Calculated properties

| compound | case | theory | remark | net Mo GPC at 100 °C [atoms/nm²] | net Mo GPC at 200 °C [atoms/nm²] | net Mo GPC at 300 °C [atoms/nm²] | net Mo GPC at 400 °C [atoms/nm²] |
|---|---|---|---|---|---|---|---|
| Mo growth on Mo(110) by thermal ALD, half-cycle A: MoO2I2, half-cycle B: CO | doses: 10 Pa for 2 s then 100 Pa for 10 s, with 5 s purges | a mean-field microkinetic model on RPBE//rev-vdW-DF2 (worse than guessing on published processes) | this model missed its lab check; saturation is unsure, as dense layers rebuild the surface; no growth of Mo; that may be false, as this functional puts deposition too far uphill | 0.00 | 0.00 | 0.0057 | 0.062 |